DFT results

AgZr₂Sc [#99] | r2SCAN | resistivity times mean free path along worst axis: 25.5 ×10⁻¹⁶ Ω m²
Pb₂AlHf₅ [#140] | r2SCAN | permittivity at 633 nm (ε1): 1.9 | permittivity at 633 nm (ε2): 16
D019 Al₃Y [#194] | r2SCAN | bulk modulus: 74 GPa
K₂Co(C₂O₄)₂·6H₂O [#14] | r2SCAN+U+rVV10 | electrons per atom (filled shells, K 3p): 6.0 | band centre from the valence band top (filled shells, K 3p): -11.57 eV | electrons per atom (filled shells, Co 3d): 7.2 | band centre from the valence band top (filled shells, Co 3d): -1.98 eV | electrons per atom (filled shells, H 1s): 0.4 | band centre from the valence band top (filled shells, H 1s): -7.40 eV
RhZr₂ [#140] | r2SCAN | states at the Fermi level: 1.35 per eV per atom
Ba6Sn2NS [Fm-3m] | r2SCAN+rVV10 | field gradient Vzz (Ba): -24.3 ×10²¹ V/m² | field gradient's asymmetry (Ba): 0.00 | quadrupole coupling size (Ba): 139 MHz | highest NQR line (Ba): 69.3 MHz | field gradient Vzz (Sn): 0.00 ×10²¹ V/m² | field gradient Vzz (N): 0.00 ×10²¹ V/m²
RuTiZr [#74] | r2SCAN | absorption of a small sphere in water (400 to 700 nm): 11 μm²/μm³ | absorption of a small sphere in water (700 to 1350 nm): 3.6 μm²/μm³
ZnPbK₂Cl₆ [#148] | r2SCAN+rVV10 shifted to the HSE06 gap | onset of direct absorption at 1 per μm: 4.64 eV | theoretical onset above band gap: 0.55 eV | onset of direct absorption at 10 per μm: 4.67 eV | direct absorption at 589 nm: 0.00 per μm | efficiency of an ideal solar cell 0.5 μm thick by direct absorption: 0.0 %
Rh₃LuC [#221] | r2SCAN | states at the Fermi level per eV per atom of its element (Lu 5d): 0.009 | states at the Fermi level per eV per atom of its element (Lu 4f): 0.00 | states at the Fermi level per eV per atom of its element (Rh 4d): 0.10 | states at the Fermi level per eV per atom of its element (C 2p): 0.030
AlMn₄Ta₃ [#123] | r2SCAN | field gradient Vzz (Al): -0.79 ×10²¹ V/m² | field gradient's asymmetry (Al): 0.00 | quadrupole coupling size (Al): 2.81 MHz | highest NQR line (Al): 0.844 MHz
CsAs₄O₆I [#191] | r2SCAN+rVV10 | energy above hull: 0.0 meV/atom | cohesive energy: 4.05 eV/atom | density: 4.65 g/cm³ | formation energy with spin-orbit coupling: -1.420 eV/atom
TlNbO₈P₂ [#14] | r2SCAN | electron mass (along a): 1.8 m_e
AlGaS₃ [#12] | r2SCAN+rVV10 | nearest neighbours (Ga–S): 2.18 Å | nearest neighbours (Al–S): 2.32 Å
C4H16Ga2MnN4S4 [C2/c] | r2SCAN+rVV10 | net magnetic moment: 0.00 μB/atom
Cu₂BiGdO₂Se₂ [#99] | r2SCAN | distance to the next valence band of its spin: 0.00 eV
BiLa₆Sb₃Te₂ [#12] | r2SCAN+rVV10 | mean Bader basin volume (La): 24.7 Å³ | mean Bader basin volume (Bi): 46.3 Å³ | mean Bader basin volume (Sb): 44.6 Å³ | mean Bader basin volume (Te): 44.2 Å³
CaScAgIn [F-43m] | r2SCAN | mean Bader charge (Ca): 1.33 e | mean Bader charge (Sc): 1.43 e | mean Bader charge (Ag): -1.23 e | mean Bader charge (In): -1.53 e
BaPbZn2F8 [I-4] | r2SCAN shifted to the HSE06 gap+SOC | onset of direct absorption at 1 per μm: 6.22 eV | theoretical onset above band gap: 0.01 eV | onset of direct absorption at 10 per μm: 6.30 eV | direct absorption at 589 nm: 0.00 per μm | efficiency of an ideal solar cell 0.5 μm thick by direct absorption: 0.0 %
Ga₃PtRh₂Sc₃ [#189] | r2SCAN | volume: 17.0 Å³/atom
NpMgRb₂S₄ [#10] | r2SCAN+rVV10 | distance to the next valence band of its spin: 0.04 eV
ordered Hf₀.₅Ti₂.₅C₂ [#12] | r2SCAN | interband ε2 (3 eV): 12 | interband ε2 (5 eV): 11
In₃CuLa₁₂ [#123] | r2SCAN | magnetisation: 0.012 T | spin polarisation at Fermi level: 1 %
Sr₂Sb₂O₂Se₃ [#12] | r2SCAN | shear modulus: 21.4 GPa | Young's modulus: 54.9 GPa | Poisson ratio: 0.28 | density: 5.29 g/cm³ | hydrostatic bulk modulus: 40.4 GPa | universal anisotropy index: 1.1
Bi₂AuAs [#166] | r2SCAN+rVV10 | plasma frequency: 8.91 eV | rms Fermi velocity: 13.3 ×10⁵ m/s | resistivity times mean free path: 8.78 ×10⁻¹⁶ Ω m² | lowest plasma frequency: 8.80 eV | highest plasma frequency: 9.15 eV | resistivity times mean free path along best axis: 8.40 ×10⁻¹⁶ Ω m²